Computed values

- BaNaClF₂ (space group P4mm): r2SCAN meta-GGA electron band mass 0.57 m_e
- In₈Mg₄Ba (space group I4/mmm): r2SCAN meta-GGA EFG tensor eigenvalue V_zz for Ba 1.80 ×10²¹ V/m², quadrupole asymmetry parameter for barium 0.00, Ba NQCC (absolute value) 10.3 MHz, Ba NQR frequency ν_NQR (highest line) 5.13 MHz, EFG tensor eigenvalue V_zz for Mg -0.28 ×10²¹ V/m², quadrupole asymmetry parameter for magnesium 0.27
- ULa₃Rb₄Se₈ (space group R3̄m): HSE06 hybrid DFT calculated band gap 1.31 eV
- LiTiIrSi (space group F-43m): HSE06 hybrid DFT calculated band gap 1.82 eV
- SnThI₆ (space group P3̄1c): r2SCAN+rVV10 shifted to the HSE06 gap calculated blueshift of the absorption onset from the bandgap 0.37 eV, direct-transition absorption onset at α = 10 × 10⁴ cm⁻¹ 2.86 eV, α at 589 nm (direct transitions only) 0.00 per μm, ideal solar cell efficiency η (thickness L = 0.5 μm, direct absorption) 7.5 %
- CaCO₃ (space group P321): r2SCAN meta-GGA elastic stiffness C11 152 GPa, elastic stiffness C12 66.2 GPa, elastic stiffness C13 58.6 GPa, elastic stiffness C33 96.7 GPa, elastic stiffness C44 24.3 GPa, elastic stiffness C14 18.0 GPa
- GaAuPdZr (space group F4̄3m): r2SCAN meta-GGA NN Pd–Ga separation 2.82 Å, NN Zr–Au separation 2.82 Å, NN Zr–Pd separation 2.82 Å
- Ni₄FeHf (space group F4̄3m): r2SCAN+SOC spin part of the magnetisation 0.66 T
- VRa₃O₅ (space group I4/mcm): r2SCAN+U mean Bader basin volume V_Bader of Ra 27.0 Å³, mean Bader basin volume V_Bader of V 8.3 Å³, mean Bader basin volume V_Bader of O 16.2 Å³
- Co₃CeB₂ (space group P6/mmm): r2SCAN meta-GGA log-log slope of magnetic moment versus volume 2.53, bulk modulus B 201 GPa
- CaLaNi2 (space group R3m): r2SCAN+rVV10 EFG tensor eigenvalue V_zz for Ca -1.24 ×10²¹ V/m², quadrupole asymmetry parameter for calcium 0.00, Ca NQCC (absolute value) 1.22 MHz, Ca NQR frequency ν_NQR (highest line) 0.262 MHz, EFG tensor eigenvalue V_zz for La -4.89 ×10²¹ V/m², quadrupole asymmetry parameter for lanthanum 0.00
- MgInGa4 (space group F-43m): r2SCAN meta-GGA real permittivity ε′ at 633 nm -48, dielectric loss factor ε″ at 633 nm wavelength 19